Simulation summary

We ran PET-OMAD-S (machine-learned potential) on orthorhombic Hf2Pt3Cu3 [Pmmm, orthorhombic] (at 4.5 GPa) and found that its volume is 15 Å³ per atom. When monoclinic SnNi2SeS2 [C2/m, monoclinic] is calculated with PBEsol, the volume is 17 Å³ per atom. When tetragonal Pb2ZnSeTe2 [I4/mmm, tetragonal] is calculated with r2SCAN, the volume is 31 Å³ per atom. We ran rev-vdW-DF2 on Hf2ZrSe4Te2 [P-3m1] and found that its volume is 27 Å³ per atom.